Computed values

## amorphous indium-zinc oxide (1:1 In:Zn), nearest metal to an H on metal at interstitial H (charge -1)
HSE06 ΔSCF on r²SCAN geometries results
remark: not checked against measurements; a learned potential made the glass; some sites may ionize in a larger cell; some sites include a lasting rearrangement of the glass; most sites probably have a lower form
Zn 2p binding energy shift scatter (1σ, 18 sites where the selected atom is Zn): 0.27 eV

## reaction Sc(Me-amd)Cp2* → Sc(CH3NC(CH3)NCH2)Cp2* + H* on Al/Sc-terminated Al3Sc(111) precovered with 6.9 CH3 per nm², 2.03 nm² cell, Me-amd: N,N'-dimethylacetamidinate
RPBE//rev-vdW-DF2 results
remark: the reactant is unbound in this method, so this means little
intrinsic activation energy of the surface step, from the adsorbed reactant: 2.19 eV

## the gas-phase abstraction NbF5 + GeH3 → NbF4 + GeH3F
r²SCAN-D4//ωB97X-D3(BJ) results
remark: the same calculation in ωB97M-V missed its lab check on activation energies; the saddle lies below the separated products
ΔH‡(298 K) relative to separated reactants on the doublet surface: 6.6 kJ/mol

## diamond cubic Si (Fd-3m), C on Si's site next to interstitial Fe, net spin 3 μB at charge +1 and 2 μB at charge 0, in a metastable form at charge +1
DD-r²SCAN results
remark: the pair isn't bound at some charges; such values missed their lab check
free-to-bound emission linewidth at 0 K (electron capture in charge state +1): 0.12 eV
free-to-bound emission linewidth at 0 K (hole capture in charge state 0): 0.12 eV

## amorphous gallium-zinc oxide (1:1 Ga:Zn), Ga atom (with a share of the trapped electrons; neighbours O at 1.85, 1.87 and 1.89 Å; nearest metal Ga at 2.46 Å; 1.64 Å from the defect) at an O vacancy with one H 2.2 Å away (charge -1; as H on metal; the missing O was bonded to 2 Ga and 2 Zn; the metals nearest to the vacant site are Ga at 1.4 Å, Ga at 1.6 Å, Zn at 2.1 Å, Zn at 2.6 Å and Zn at 2.7 Å)
LAK ΔSCF on r²SCAN geometries results
remark: not checked against measurements; a learned potential made the glass; metals trap two of the electrons; without the cell's charged background, about 0.2 eV higher per unit of positive charge
ΔBE(Ga 2p) relative to the Ga mean in the defect-free film: -0.74 eV

## amorphous In-Ga oxide (In:Ga = 2:1), Ga atom (bonded to 5 O at 1.88 to 2.11 Å), defect-free, quenched sample 6
r²SCAN with semicore states results
remark: such values missed their lab check; a learned potential made the glass
C_Q(⁷¹Ga): -20.7 MHz

## CH₃C(C)C(CH)CH₃* → CH₃C(C)C(C)CH₃* + H* on Al/Ru-terminated RuAl(110)
r²SCAN+rVV10//rev-vdW-DF2 results
remark: not checked against measurements; the slab's lower magnetic state isn't used
surface reaction energy ΔE, each adsorbate in its own cell: -0.46 eV

## Hf(NH₂)I* → Hf(NH₂)* + I* on Hf/N-terminated HfN(100)
rev-vdW-DF2 results
remark: this method missed its lab check; close to its periodic image, so may depend on the cell's size; no saddle was found on the path; the top lies below the separated reactants or products
activation energy along the proposed path, from the adsorbed reactant: 0.75 eV

## tetragonal GeO₂, arsenic-fluorine pair (As_Ge–F_O), charge +1, spin 1/2, about Cs symmetry, nucleus: Ge with 6 O at 1.84 to 1.93 Å, 2.84 Å from the atom with the most spin
r²SCAN on HSE06 geometries results
remark: this charge is never the stable one
germanium-73 quadrupole coupling constant (QCC): 19.2 MHz
integrated spin magnetization in the atom's Voronoi volume: 0.006 electrons

## Ir(100): Ir(CH₂CH)(acac)* -> Ir(CH₂CH)* + acac*, acac: acetylacetonate
harmonic transition-state theory on optB88-vdW//rev-vdW-DF2 results
remark: the same calculation in rev-vdW-DF2 missed its lab check on barriers
log10 of the rate constant of the forward reaction in s⁻¹ at 200 °C: 5.5
log10 of the rate constant of the forward reaction in s⁻¹ at 300 °C: 7.0
log10 of the rate constant of the forward reaction in s⁻¹ at 400 °C: 8.1
log10(k_rev/s⁻¹) at 300 °C, per site at unit coverages: 7.0

## neutral loss of C₂H₄ on electron ionization of gaseous TiF₄(C₂H₄) (products: TiF₄⁺ + C₂H₄ + 2 e⁻)
CCSD(T)//ωB97X-D3(BJ) results
remark: not checked against measurements; some of this molecule's thresholds have a large triples correction
thermochemical threshold at 0 K: 14.63 eV

## interstitial oxygen close to the interface between HfO₂ and GaN(0001), 3.5 Å on the HfO₂ side of interface 1 (Ga-face GaN(0001)/a-HfO₂), bonded to 3 Hf + 1 O at charge 0 and to 4 Hf at charge -2
HSE06 results
remark: one site in one model; a metastable level; includes a wider rearrangement of the stack; not converged with the cell's size; this method missed its lab check; includes rebonding
mass-weighted atomic displacement on charge capture or emission, ΔQ (0/-1): 5.6 amu^½ Å

## Ag self-diffusion in bulk fcc Ag
PBEsol results
remark: the same calculation in r2SCAN missed its lab check
migration barrier of the Ag vacancy: 0.72 eV
migration barrier of the Ag self-interstitial: 0.09 eV

## V_O + 2F defect close to the Al₂O₃/In₀.₅Ga₀.₅As(110) interface, a-Al₂O₃ region, distance d = 0.3 Å from interface 1, Al₂O₃ on the top In₀.₅Ga₀.₅As(110) face
r2SCAN results
remark: one site in one model; includes a wider rearrangement of the stack; not checked against measurements
binding energy (positive if bound) relative to 2 separate atoms of interstitial F 5.6 Å into the amorphous Al2O3 (Fermi level at the VBM of In0.5Ga0.5As): -0.15 eV
binding energy (positive if bound) relative to 2 separate atoms of interstitial F 5.6 Å into the amorphous Al2O3 (Fermi level at mid-gap of In0.5Ga0.5As): -0.35 eV
binding energy (positive if bound) relative to 2 separate atoms of interstitial F 5.6 Å into the amorphous Al2O3 (Fermi level at the CBM of In0.5Ga0.5As): -0.54 eV

## Al (Fm-3m), Y migration by the vacancy mechanism, on Al's site, paired with a vacancy of Al
r2SCAN results
Y magnetic moment in the lowest-energy configuration: 0 Bohr magnetons
ΔV_rel (ground state): 12.5 Å^3
nearest yttrium-aluminum separation in the lowest-energy state: 2.90 Å

## amorphous InGaZnO_x (In/Ga/Zn molar ratio 3/1/1), O atom (bonded to 3 In; 2.48 Å from the defect) at an O vacancy (charge +2; the missing O was bonded to 3 In and 1 Zn; nearest metals In at 2.5 Å, In at 2.6 Å, Zn at 2.7 Å, In at 2.9 Å and In at 3.4 Å)
HSE06 on r²SCAN geometries results
remark: such values missed their lab check; a learned potential made the glass
¹⁷O quadrupole coupling C_Q (eQV_zz/h): 4.86 MHz

## bare Mo(110), Si atom (bonded to 3 H and N, and to 2 Mo of the surface) of intact adsorbed SiH3(NEt2), coverage 0.89 per nm²
RPBE ΔSCF on r²SCAN+rVV10 geometries results
remark: not checked against measurements; at best metastable, as a reacted form is lower
core-level Si 2p3/2 binding-energy shift (relative to Si bonded to 3 H and N in gaseous SiH3(NEt2), after adding the adsorbate-free surface's work function): -1.71 eV

## amorphous InGaZnO4 of low density (5.24 g/cm³), O atom (bonded to 3 In and 1 Zn; 2.78 Å from the defect) at interstitial H (charge +1; as a hydroxyl; nearest metals Ga at 2.4 Å, Ga at 2.6 Å, In at 2.8 Å, In at 3.1 Å and Zn at 3.3 Å)
r2SCAN results
remark: not checked against measurements; a learned potential made the glass; includes a lasting rearrangement of the glass; without the cell's charged background, about 0.2 eV higher per unit of positive charge; with the core hole its sign may differ
O 1s binding energy shift in the initial-state approximation, relative to the O mean in the pristine film: 0.04 eV
change in the atom's initial-state O 1s binding energy on introducing the defect: 0.06 eV

## 4H-SiC, defect pair of a chlorine substitutional on carbon and a vanadium substitutional on silicon, 4H polytype, charge 0, spin 1, on the quasi-cubic site of C and the quasi-cubic site of Si, about Cs symmetry, nucleus: Si with 4 C at 1.84 to 1.90 Å, 3.16 Å from the atom with the most spin, mean of 4 alike
r²SCAN on HSE06 geometries results
remark: the isotropic part lacks core polarization
isotropic hyperfine constant a(²⁹Si): -7.11 MHz
²⁹Si anisotropic HFCC A_aniso (A∥ = A_iso + 2A_aniso): -0.56 MHz

## amorphous Ga-Zn oxide (Ga:Zn = 2:1), O atom (bonded to 2 Ga and 1 Zn; 3.40 Å from the defect) at an O vacancy holding one H (charge +1; as H on metal; the missing O was bonded to 2 Ga and 1 Zn; nearest metals Ga at 1.7 Å, Zn at 1.8 Å, Ga at 3.0 Å, Zn at 3.3 Å and Ga at 3.5 Å)
r2SCAN results
remark: such values missed their lab check; a learned potential made the glass
¹⁷O quadrupole coupling C_Q (eQV_zz/h): 5.59 MHz
electric field gradient asymmetry parameter: 0.81

## monoclinic ZrO₂, palladium substitutional on zirconium (Pd_Zr), total magnetic moment 1 μB for q = -1 and 0 μB for q = -2, metastable configuration at q = -2
r2SCAN results
remark: a lower electronic state was found; such barriers missed their lab check, and real ones can be far lower
ΔEb for electron capture, q = -1 (classical, from potential energy curves along the configuration coordinate): 0.11 eV
non-radiative electron-capture barrier by Marcus theory, starting from charge state -1: 0.08 eV

## P21/c ZrO₂ co-doped with 6.25% La and 6.25% Sc on the cation sublattice, charge-compensated by vacancies on 3.12% of O sites, σ = 0, single SQS configuration, Zr₂₈La₂Sc₂O₆₂
r2SCAN results
direction-averaged clamped-strain static permittivity: 20.6
lowest principal static dielectric constant at constant strain: 17.7
ε2^S (static, ε1^S ≤ ε2^S ≤ ε3^S, principal values): 21.2
highest principal static relative permittivity at constant strain: 22.9

## bare (0001)-oriented cobalt surface, F atom (in F5W; bonded to W) of the adsorbed product of the step WF6 → WF5* + F*, 1.19 nm⁻² coverage
r²SCAN on r²SCAN+rVV10 geometries results
remark: the product may have lower forms
ground-state q_Bader(F): -0.59 e
Bader charge of F with the core hole (hole charge included): 0.03 e
core-hole-induced increase in the adsorbate's Bader electron count (overestimates CT): 0.83

## Ti-doped polar orthorhombic Hf₀.₂₅Zr₀.₇₅O₂ (Pca2₁) with Ti on 6.25% of cation sites, σ = 0, single SQS configuration, Zr₂₃Hf₇Ti₂O₆₄
r²SCAN+rVV10 results
remark: not checked against measurements
one third of the trace of the optical dielectric tensor: 5.10